## beta-SiC, La_Si center, N_defect = 1e20 cm^-3, charge state -1, free-carrier scattering omitted
r2SCAN + T-matrix and Boltzmann transport results
remark: this method missed its lab check on dopants that give free carriers; the defect's scattering is probably a little low; may not be converged in the phonon mesh
κ_L at 200 K: 206 W/m·K
κ_L at 400 K: 144 W/m·K
κ_L at 600 K: 110 W/m·K